DFT results

Q: What does RPBE give for a threefold-coordinated Si atom with one dangling bond and three Si neighbours, near the interface between HfSiO$_4$ and Si(001) (0.5 Å into the Si from interface 2, the lower (001) face of Si against HfSiO4, total charge 0, reaction: Si• + HCl → Si-Cl + H) (remark: one path at one site in one model; the released atom ends up bonded, not free; not checked against measurements)?
A: The energy of the initial state relative to the neutral dangling bond alone and HCl in the gas is 0.94 eV and the energy of the final state relative to the neutral dangling bond alone and HCl in the gas is -0.22 eV.